Simulation summary

According to PBEsol, GaAlS$_{2}$Se [Cm, no. 8] (under uniaxial strain of +1.2% in the [010] direction) has a V/N of 23 Å³ per atom.

According to PBEsol, Cd5SSe3Te [R3m] (-2.4% uniaxial strain along [11-20]) (remark: without LO-TO splitting) has a highest phonon wavenumber at q = 0 (without LO–TO splitting) of 276 cm-1.

At the r2SCAN level, wurtzite-kesterite Ag$_{2}$ZnSnS$_{4}$ ((001)-plane biaxial strain: -0.75%) (remark: without LO-TO splitting) shows a highest phonon wavenumber at q = 0 (without LO–TO splitting) of 354 cm-1.

At the MACE-MPA-0 (machine-learned potential) level, LaYZnGa [Imm2, no. 44] shows a highest phonon frequency at q = 0 for the cell used in the calculation of 122.8 cm-1.

At the HSE06+D3(BJ) level, VSeCl [C2/m, no. 12] (lattice fixed to that of VSCl) (remark: doubtful: the run may have ended in a false, metastable or unconverged electronic or spin state) shows a theoretical band gap of 0.0 eV.

According to GAM, ordered In$_{0.6}$Al$_{0.4}$P$_{0.4}$Sb$_{0.6}$ [R3m, no. 160] ((0001)-plane biaxial strain: -3%) has an E$_{strained}$ − E$_{unstrained}$ of 18.75 meV atom⁻¹ and a mean in-plane normal stress in the tension-positive convention of -3.408 GPa.

At the PBEsol level, ordered Cu$_{2}$Al$_{0.5}$Ga$_{0.5}$S$_{3}$ [Cm, no. 8] (+2.4% biaxial strain in (001), no Poisson relaxation) shows a lowest zone-centre optic mode frequency (negative when imaginary) of 71.22 cm-1.

According to PBEsol, ScZrRuCu [F-43m, no. 216] has a ħω_p (directional average) of 4.552 eV, a direction-averaged ρλ of 10.64 10⁻¹⁶ Ω m², a ν$_{H}$ of 0.358, a polycrystalline longitudinal elastic wave velocity v$_{l}$ of 5.235 km/s, a polycrystalline transverse sound velocity of 2.460 km/s and a Debye temperature from elastic wave velocities of 323.4 K.

At the PBEsol level, LiHfRhSn [F-43m, no. 216] shows a ν$_{H}$ of 0.277, a polycrystalline longitudinal elastic wave velocity v$_{l}$ of 4.817 km/s, a polycrystalline transverse sound velocity of 2.677 km/s and a Debye temperature from elastic wave velocities of 351.4 K.

At the r2SCAN level, SrGa$_{2}$ [P6/mmm, no. 191] (lattice fixed to that of LaGa$_{2}$) shows an in-plane ρλ product of 17.28 10⁻¹⁶ Ω m² and a ρ$_{0λ}$ along c of 26.35 10⁻¹⁶ Ω m².

According to r2SCAN, layered LiMoO2 [R-3m] (at 4 GPa) has a relative volume change of -2.134 %.

According to r2SCAN+rVV10, Be$_{3}$ZnAt$_{8}$ [C2, no. 5] (remark: doubtful: it includes the strain energy of another functional's geometry) has a ΔH$_{mix}$ relative to BeAt$_{2}$ (Ibam) and ZnAt$_{2}$ (Ibam) of 4.244 meV atom⁻¹.